crystal, space group, system, theory, volume [Å³/atom]
AgBaZn2, R-3m, -, HSE06, 26.6
Ba2LaAsO6, C2/m, -, PBEsol+D3, 14.6
tetraphosphorus triselenide (P4Se3), Pnma, -, PET-OMat-S+D3(BJ) (machine-learned potential), 24.6
ordered GaP0.5Sb0.5, Pmc2_1, -, PBEsol+D3(BJ), 23.6
GePb3Sn2, P3m1, -, r²SCAN, 36.4
AuNb, P2_1/m, -, PET-OMAD-S (machine-learned potential), 17.2
IrMoTiZr, F-43m, -, rMS-RPBEl, 16.5
BeHg3S2Se2, Fmm2, (001) in-plane biaxial strain of +1%, GGA-PBEsol, 23.6